DFT results

Compound & Symmetry & Theory & Voigt–Reuss–Hill shear modulus [GPa] & E$_{VRH}$ [GPa] & Hill-averaged Poisson ratio & Longitudinal sound speed in the polycrystalline material [km s⁻¹] & Speed of sound (shear waves, polycrystal) [km s⁻¹] & Debye temperature from elastic wave velocities [K] \\
\hline
K2PdF3Br & Amm2 & SevenNet-0 (machine-learned potential) & 8.14 & 21.23 & 0.304 & 2.849 & 1.513 & 181.2 \\
BaCu2P4 & I4/mmm & PET-OMat-S (machine-learned potential) & 36.85 & 95.47 & 0.296 & 5.157 & 2.778 & 344.3 \\